Computed values

The (11-20) surface of InAl3As2Sb2 [R3m] (10.6 Å film) was studied in r2SCAN, where its ionization energy equals 5.17 eV. Within HSE06, the (10-11) InGeBr3 surface [R-3, no. 148] (12.2 Å film) is found to have an ionization energy of 5.57 eV.